Simulation summary

MgPtTe in F-43m was studied in DFT (LDA), where its volume per atom equals 20.5 A^3/atom.
Hg4ZnS4Te in Imm2 was studied in HISS, where its volume per atom equals 25.8 A^3/atom.
Within MACE-MPA-0 (machine-learned potential), TaMo2Cu6Al3 in Cmmm is found to have a volume per atom of 13.4 A^3/atom.
Within DFT-r2SCAN, Y2Fe2CSi2 in C2/m is found to have a volume per atom of 15.3 A^3/atom.
W2Co3Cu in R-3m was studied in DFT-r2SCAN (remark: doubtful: the cells may be in different spin or electronic states, so their differences needn't come from the stated change), where its volume per atom equals 12.4 A^3/atom.
InHfZn in I4mm was studied in OFR2, where its volume per atom equals 18.9 A^3/atom.
BeCdO2 in I-42d was studied in MACE-MPA-0 (machine-learned potential), where its volume per atom equals 10.8 A^3/atom.
YSc2In2N5 in Cm was studied in DFT-PBEsol, where its volume per atom equals 12.4 A^3/atom.
Within PET-OMAD-S+D3(BJ) (machine-learned potential), Ga7Sb5As2 in R3m is found to have a volume per atom of 25.9 A^3/atom.
Within HISS, LaZnAl in P4/nmm is found to have a volume per atom of 24.0 A^3/atom.
SrBeSbH in P3m1 was studied in DFT-PBEsol, where its volume per atom equals 18.5 A^3/atom.
InGa3Sb2As2 in R3m was studied in mBEEF, where its volume per atom equals 27.4 A^3/atom.